Computed values

r2SCAN+rVV10 gives Ag4Mn3Te8 (space group R-3m) an Ag 4d contribution to N(EF) in states per eV per Ag atom of 0.14, a Mn 3d contribution to N(EF) in states per eV per Mn atom of 0.29, a Te 5s contribution to N(EF) in states per eV per Te atom of 0.013 and a Te 5p contribution to N(EF) in states per eV per Te atom of 0.73.

r2SCAN+rVV10 predicts that Ba6Bi3As (space group P21/c) has a calculated band gap of 0.80 eV.